1. Li8Se3O (Pm-3m, no. 221): DFT (r2SCAN) formation energy from the elements -1.45 eV per atom
2. fluorite IrO2 (Fm-3m): r2SCAN+D3(BJ) formation energy from the elements -0.49 eV per atom [measured: IrO2 (TiO2 type, P42/mnm): formation enthalpy -57.7 kcal/mol (298 K)]
3. spinel magnesium scandium sulfide, starting from the Fd-3m phase: DFT (LDA) formation energy from the elements -1.95 eV per atom
4. CsKF2 (R-3m, no. 166): DFT (LDA) formation energy from the elements -2.88 eV per atom
5. In2SeS (P63mc, no. 186): PBEsol+D3 formation energy from the elements -0.58 eV per atom
6. Y3SiF5 (P-62m, no. 189): DFT-PBEsol formation energy from the elements -3.01 eV per atom
7. CuZnNI (R3m, no. 160): SevenNet-0 (machine-learned potential) formation energy from the elements 0.34 eV per atom
8. SnCSi2Te8 (P3m1, no. 156): PET-OMAD-S (machine-learned potential) (remark: doubtful: it includes the strain energy of another functional's geometry) formation energy from the elements 0.63 eV per atom
9. InGaSe3 (R3c): DFT-PBE formation energy from the elements -0.42 eV per atom
10. SnTiO4 (Pmn21, no. 31): SevenNet-l3i5 (machine-learned potential) formation energy from the elements -2.31 eV per atom
11. GaAl2N3 (Cm, no. 8), Cm atomic arrangement with 39% mixed pairs: PBE+D3 (remark: doubtful: it includes the strain energy of another functional's geometry) formation energy from the elements -1.10 eV per atom
12. MgZnO2 (Fd-3m): DFT-PBEsol formation energy from the elements -2.11 eV per atom